Simulation summary

Formula	Space group	System	Method	Result	lab value
L10 CoPd	-	-	r2SCAN	crystallographic density D$_x$ 10.46 g/cm3; ΔE vs. competing phases 78 meV atom⁻¹; atomization energy per atom 4.35 eV per atom; density of states at the Fermi level 0.71 per eV per atom	-
Cs$_2$AgAuCl$_6$	I4/mmm	-	optB86b-vdW	crystallographic density D$_x$ 4.51 g/cm3; ΔE vs. competing phases -12 meV atom⁻¹	-
ScRuP	Pnma	-	r²SCAN+rVV10	crystallographic density D$_x$ 6.56 g/cm3; ΔE vs. competing phases 59 meV atom⁻¹; atomization energy per atom 6.06 eV per atom; density of states at the Fermi level 0.33 per eV per atom	-
Sn$_3$O$_4$	Aea2	-	r2SCAN	crystallographic density D$_x$ 5.94 g/cm3; ΔE vs. competing phases 23 meV atom⁻¹; atomization energy per atom 4.60 eV per atom	-
RbY$_3$S$_4$	R$\bar{3}$m	-	r2SCAN	crystallographic density D$_x$ 4.15 g/cm3; ΔE vs. competing phases 9 meV atom⁻¹; atomization energy per atom 5.32 eV per atom; density of states at the Fermi level 0.33 per eV per atom	-
KPtCd$_4$As$_2$	R$\bar{3}$m	-	r2SCAN	crystallographic density D$_x$ 6.79 g/cm3; ΔE vs. competing phases 49 meV atom⁻¹; atomization energy per atom 2.44 eV per atom; density of states at the Fermi level 0.18 per eV per atom	-
Ca$_2$OsH$_6$	P$\bar{3}$m1	-	r2SCAN	crystallographic density D$_x$ 4.86 g/cm3; atomization energy per atom 3.48 eV per atom	-
Sr$_2$La$_2$Sb$_3$	Fdd2	-	r2SCAN	crystallographic density D$_x$ 5.66 g/cm3; ΔE vs. competing phases 27 meV atom⁻¹; atomization energy per atom 4.06 eV per atom; density of states at the Fermi level 0.68 per eV per atom	-
La$_2$C$_2$Cl	C2/c	-	r2SCAN	crystallographic density D$_x$ 5.31 g/cm3; ΔE vs. competing phases -50 meV atom⁻¹; atomization energy per atom 6.03 eV per atom; density of states at the Fermi level 0.24 per eV per atom	-
tetragonal BaNi$_2$As$_2$	I4/mmm	-	r²SCAN+rVV10	crystallographic density D$_x$ 6.80 g/cm3; ΔE vs. competing phases -7 meV atom⁻¹; atomization energy per atom 4.39 eV per atom; density of states at the Fermi level 0.69 per eV per atom	-
KPd$_2$Cd$_2$	I4/mmm	-	r2SCAN	crystallographic density D$_x$ 6.79 g/cm3; ΔE vs. competing phases 185 meV atom⁻¹; atomization energy per atom 2.42 eV per atom; density of states at the Fermi level 0.34 per eV per atom	-
δ-Pd$_2$Al$_3$	-	-	r2SCAN	crystallographic density D$_x$ 6.10 g/cm3; ΔE vs. competing phases -53 meV atom⁻¹; density of states at the Fermi level 0.22 per eV per atom	density 6.132 g/cm³ (X-ray)
RbSbCl2F2	P21/m	-	r2SCAN	crystallographic density D$_x$ 3.41 g/cm3; atomization energy per atom 3.37 eV per atom	-
MgZrRu$_2$	Fm$\bar{3}$m	-	r²SCAN+rVV10	crystallographic density D$_x$ 8.32 g/cm3; atomization energy per atom 5.60 eV per atom; density of states at the Fermi level 0.835 per eV per atom	-
KTaS$_2$	P6$_3$/mmc	-	r2SCAN	crystallographic density D$_x$ 5.93 g/cm3; ΔE vs. competing phases 50 meV atom⁻¹; atomization energy per atom 5.01 eV per atom	-
ZrSeS$_2$	Pm	-	r²SCAN+rVV10	crystallographic density D$_x$ 4.46 g/cm3; ΔE vs. competing phases 3 meV atom⁻¹; atomization energy per atom 5.09 eV per atom	-
Sr$_2$OsH$_6$	Fm$\bar{3}$m	-	r²SCAN+rVV10	crystallographic density D$_x$ 5.67 g/cm3; ΔE vs. competing phases -181 meV atom⁻¹; atomization energy per atom 3.64 eV per atom	-
CsCo$_2$TaSe$_6$	C2	ISPIN = 1	r2SCAN	crystallographic density D$_x$ 5.41 g/cm3; atomization energy per atom 4.06 eV per atom	-
B$_2$P$_2$O$_7$F$_2$	C2	-	r2SCAN	crystallographic density D$_x$ 2.61 g/cm3; ΔE vs. competing phases 24 meV atom⁻¹; atomization energy per atom 5.68 eV per atom	-
Ni$_4$BeB$_4$	P$\bar{4}$m2	-	r2SCAN	crystallographic density D$_x$ 6.60 g/cm3; atomization energy per atom 5.44 eV per atom; density of states at the Fermi level 0.41 per eV per atom	-
chalcopyrite Ga$_{0.5}$Al$_{0.5}$As	-	-	optB86b-vdW	crystallographic density D$_x$ 4.43 g/cm3; ΔE vs. competing phases 4 meV atom⁻¹	-
KRh$_2$In$_4$	P4/mmm	-	PBE	crystallographic density D$_x$ 6.28 g/cm3; ΔE vs. competing phases 122 meV atom⁻¹; atomization energy per atom 3.26 eV per atom; density of states at the Fermi level 0.49 per eV per atom	-
RbZr$_2$F$_9$	Pnma	-	r2SCAN	crystallographic density D$_x$ 4.90 g/cm3; ΔE vs. competing phases 52 meV atom⁻¹; atomization energy per atom 5.54 eV per atom	-
CaYRh$_4$Sn$_2$	P4/mmm	-	r2SCAN	crystallographic density D$_x$ 9.08 g/cm3; atomization energy per atom 5.00 eV per atom; density of states at the Fermi level 0.61 per eV per atom	-
ThBC	Cmcm	-	PBE	crystallographic density D$_x$ 9.68 g/cm3; ΔE vs. competing phases 39 meV atom⁻¹; atomization energy per atom 7.23 eV per atom; density of states at the Fermi level 0.66 per eV per atom	ThBC (P4122): density 9.47 g/cm³ (from unit cell)
Li$_2$SrNF	Cmcm	-	r²SCAN+rVV10	crystallographic density D$_x$ 3.04 g/cm3; ΔE vs. competing phases 34 meV atom⁻¹; atomization energy per atom 3.82 eV per atom	-
PbBiTe$_3$	R3m	-	optB86b-vdW	crystallographic density D$_x$ 7.78 g/cm3; ΔE vs. competing phases 89 meV atom⁻¹; density of states at the Fermi level 0.78 per eV per atom	-
RbScO2	P63/mmc	-	r2SCAN	crystallographic density D$_x$ 4.61 g/cm3; atomization energy per atom 5.55 eV per atom	-
K$_{13}$S$_2$	R$\bar{3}$	-	r2SCAN	crystallographic density D$_x$ 1.03 g/cm3; atomization energy per atom 1.55 eV per atom	-
MgHf2N3	R3m	-	PBEsol	crystallographic density D$_x$ 9.78 g/cm3; density of states at the Fermi level 0.18 per eV per atom	-
alpha-Hg$_2$MoO$_4$	-	-	r²SCAN+rVV10	crystallographic density D$_x$ 8.35 g/cm3; ΔE vs. competing phases -18 meV atom⁻¹; atomization energy per atom 4.10 eV per atom	-
LiB$_2$O$_3$F	R3	-	r2SCAN	crystallographic density D$_x$ 2.05 g/cm3; ΔE vs. competing phases 7 meV atom⁻¹; atomization energy per atom 6.06 eV per atom	-